Simulation summary

MgBe3Se4 (P-43m) by AM05 (remark: doubtful: it includes the strain energy of another functional's geometry) → enthalpy of mixing ΔH$_{mix}$ from the F$\bar{4}$3m end members MgSe and BeSe 74.78 meV per atom